At the ωB97X-D3(BJ) level, the transition state for the gas-phase ligand-exchange reaction RuCl4 + GeH4 → RuHCl3 + GeH3Cl (singlet-state reaction) (remark: spin-contaminated) shows a Ru-Cl distance (breaking bond) of 2.32 Å, a Ru-Cl Mayer bond order (breaking bond) of 0.90, a Ge-H distance (breaking bond) of 1.78 Å, a Ge-H Mayer bond order (breaking bond) of 0.31, a Ru-H distance (forming bond) of 1.60 Å and a Ru-H Mayer bond order (forming bond) of 0.63. At the rev-vdW-DF2 level, the splitting of surface-bound SiH2Cl2 into surface-bound SiH2Cl and Cl on the Co/Si-terminated (100) face of CoSi already carrying 3.4 CH2CHCH2 adsorbates per square nanometer (surface cell area 1.17 nm²) (remark: this method missed its lab check on clean surfaces' barriers; the saddle has no imaginary mode on a rigid slab; the layer rearranges into a higher form than its reference, and a lower one may exist) shows an energy of the transition state relative to the gas-phase reactant of -0.66 eV and an energy of the transition state less that on the clean surface, both relative to the gas of 0.58 eV. According to RPBE ΔSCF on r2SCAN+rVV10 geometries, a Co atom (in C11H10Co2O5; bonded to 4 C and Co, and to 2 Mo of the surface) of the adsorbed product of the step CCTBA → CO* + C11H10Co2O5* (CCTBA dissociates at its Co-C bond) on adsorbate-free Mo(110) (adsorbed at a surface density of 0.89 × 10¹⁴ per cm²) (remark: not checked against measurements; the product may have lower forms; less sure for a transition metal in a compound) has a core-level Co 2p3/2 binding-energy shift (relative to Co bonded to 5 C and Co in gaseous CCTBA, after adding the adsorbate-free surface's work function) of -3.28 eV. At the r2SCAN with a full core hole level, a hydroxyl's O at interstitial H (charge +1) in amorphous indium gallium oxide with an atomic In:Ga ratio of 2:1 (remark: such values missed their lab check; a learned potential made the glass; some sites include a lasting rearrangement of the glass) shows a shift of the onset of the O K-edge absorption (relative to the same atom without the defect, mean over the 11 sites where it's bonded to 3 In) of 1.99 eV, a shift of the onset of the O K-edge absorption (relative to the same atom without the defect, mean over the 3 sites where it's bonded to 1 In and 1 Ga) of 1.64 eV, a shift of the onset of the O K-edge absorption (relative to the same atom without the defect, mean over the 7 sites where it's bonded to 1 In and 2 Ga) of 1.73 eV, a shift of the centroid of the O K-edge absorption (relative to the same atom without the defect, mean over 33 sites) of 0.90 eV, a shift of the centroid of the O K-edge absorption (relative to the same atom without the defect, lowest of 33 sites) of 0.30 eV and a shift of the centroid of the O K-edge absorption (relative to the same atom without the defect, highest of 33 sites) of 1.42 eV. At the LDA level, Ca/Ge co-doped rocksalt GaN with 4.17% Ca and 4.17% Ge on the cation sites (fully relaxed, single Ga44Ca2Ge2N48 SQS) (remark: the same calculation in HSE06 missed its lab check) shows a calculated band gap (counting any defect levels) of 0.37 eV. According to HSE06 ΔSCF on r2SCAN+rVV10 geometries, an O atom (bonded to C, and to Zr of the surface) of intact adsorbed RuCpEt(CO)2 on monoclinic ZrO2(-111) hydroxylated to 4.5 bridged OH groups/nm² (adsorbed at a surface density of 0.75 × 10¹⁴ per cm²) (remark: its lab check passed, but had no case like this) has a core-level O 1s binding energy (from the vacuum level of the adsorbate-free surface, calibrated to one measured line) of 538.58 eV and a core-level O 1s binding-energy shift (relative to the substrate's own line) of 3.95 eV. At the transition-state theory on ωB97M-V//r2SCAN+rVV10 level, the reaction O-La(iPrCp)2* + H2O → O-La(iPrCp)(OH)* + iPrCpH (co-reactant's ligand exchange; following O-H* + La(iPrCp)3 → O-La(iPrCp)2* + iPrCpH; the grafted La is bonded to one O and two OH of the surface) on hydroxylated hexagonal La2O3(0001), with 10.0 OH per nm² (1.20 nm² cell) (remark: r2SCAN+rVV10 missed its lab check on barriers; the barrier may be largely the molecule's release from another site; the products lie above the transition state) shows a log10 of the rate constant of crossing the barrier in s⁻¹ (from the adsorbed state, 300 °C) of 5.3 and a log10 of the rate constant of crossing the barrier in s⁻¹ (from the adsorbed state, 400 °C) of 6.4. According to r2SCAN+rVV10, a t-Hf0.5Zr0.5O2 (101) slab in vacuum (P42/nmc, 6 cation layers) (Miller indices for a 3.6 × 3.6 × 5.2 Å cell, alternating Hf and Zr planes, unpassivated, 2 In_Hf + 1 V_O per 45 Å² cell, dopants in the surface cation layer) (remark: not checked against measurements; includes the doped film's leaving its phase) has a mean change on doping in the bond vectors of cation layer 1 (counted from the face near the dopants) of 0.56 Å, a mean change on doping in the bond vectors of cation layer 2 (counted from the face near the dopants) of 0.50 Å, a mean change on doping in the bond vectors of cation layer 3 (counted from the face near the dopants) of 0.48 Å, a mean change on doping in the bond vectors of cation layer 4 (counted from the face near the dopants) of 0.48 Å, a mean change on doping in the bond vectors of cation layer 5 (counted from the face near the dopants) of 0.48 Å and a mean change on doping in the bond vectors of cation layer 6 (counted from the face near the dopants) of 0.47 Å. According to r2SCAN (VASP), Y on Au's site at the coherent twin boundary on (111) in Au (Fm-3m) (remark: this method missed its lab check; no larger than its uncertainty) has a change in the fault energy per 1% of sites (estimated for a dilute random solution) of 0.2 mJ/m². At the r2SCAN level, N on As's site next to Zn on Ga's site in zinc-blende GaAs (F-43m) (charge -1, atom: As with 3 Ga at 2.43 to 2.46 Å and 1 Zn at 2.51 Å, 2.5 Å from the defect) shows a Bader charge of As (ground state) of -0.68 e and a change in the Bader charge of As (from the perfect crystal) of -0.01 e. At the r2SCAN+rVV10 level, the reaction Si-CH3 + H2S → Si-SH + CH4 of one molecule with one Si-CH3 bond in OSG (SiCOH) with one methyl group per three Si atoms (modeled as Si30C10O55H30) (cleavage product of one typical scissile bond (1.83 Å), from attack at Si bearing 3 O and 1 C, leaving-group C attached to 3 H and 1 Si at 110°, 111° and 112° to the original bond) (remark: the glass is a bond-switching model) shows a distance from the attacked Si to the molecule's S of 2.11 Å. At the HSE06-D3(BJ)//r2SCAN+rVV10 with a ωB97M-V cluster correction level, the reaction O-WF5* + H2Se → O-WF4(SeH)* + HF (co-reactant's ligand exchange; following O-H* + WF6 → O-WF5* + HF; the grafted W is bonded to one O of the surface) on α-cristobalite SiO2(101) with a single-silanol surface concentration of 4.9 × 10¹⁴ cm⁻² (1.63 nm² supercell) (remark: r2SCAN+rVV10 missed its lab check on barriers; a higher saddle may lie on the way) shows an activation barrier (from the adsorbed state) of 1.16 eV, a transition-state energy (relative to the separated reactants) of 0.74 eV, a reverse barrier (from the adsorbed products) of 0.50 eV and an overall barrier (largest rise from any state to a later one, desorption included) of 1.16 eV.